First-principles data

rhombohedral Al2CoFe4(11-20) in R-3m, no. 166 by the study of adsorption in BEEF-vdW (on RPBE's structures) => BEEF-vdW ensemble uncertainty in the H adsorption energy 0.07 eV, BEEF-vdW ensemble uncertainty in the N adsorption energy 0.26 eV, σ_BEEF-vdW(ΔE_ads(H) − ΔE_ads(N)) 0.22 eV
tetragonal Rh2CsAs2(001) in I4/mmm, no. 139 by the study of adsorption in BEEF-vdW (on RPBE's structures) => BEEF-vdW ensemble uncertainty in the H adsorption energy 0.11 eV, BEEF-vdW ensemble uncertainty in the S adsorption energy 0.16 eV, σ_BEEF-vdW(ΔE_ads(H) − ΔE_ads(S)) 0.18 eV
ScBC in P63/mmc, (0001) surface by the study of adsorption in BEEF-vdW (on RPBE's structures) => BEEF-vdW ensemble uncertainty in the H adsorption energy 0.10 eV, Bayesian error estimate for the CO adsorption energy (BEEF-vdW) 0.43 eV, Bayesian error estimate (BEEF-vdW) for the difference in hydrogen and CO adsorption energies 0.36 eV
monoclinic ZrHf3O(001) in Cm, no. 8 by the study of adsorption in BEEF-vdW (on RPBE's structures) => BEEF-vdW ensemble uncertainty in the H adsorption energy 0.08 eV